Computed values

the reaction MoBr2* → MoBr* + Br* on Mo/Si-terminated tetragonal MoSi2(110) by RPBE//rev-vdW-DF2 (remark: this method puts whole depositions too far uphill) → reaction energy (each species adsorbed separately) 0.33 eV
bare GaAs(110) surface, surface Ga atom (bonded to 3 As, and to O of the adsorbate; 0.5 Å below the adsorbate-free surface's top heavy atom; one of 2 alike) beside intact adsorbed Si(OEt)4, surface concentration Γ = 0.74 nm⁻² by HSE06 ΔSCF on r²SCAN+rVV10 geometries (remark: its lab check passed, but had no case like this; its calibration, in a metal, may not carry over) → core-level Ga 2p3/2 binding energy (from the vacuum level of the adsorbate-free surface, calibrated to one measured line) 1122.12 eV